compound	system	method	remark	most negative segregation energy among the sites, from the most stable site in bulk Cu (negative = attractive) [eV]
Ag at the Σ11 (332)[11̄0] symmetric tilt grain boundary in fcc Cu	solute coverage 0.83 atoms/nm²	r2SCAN	this method missed its lab check	-0.47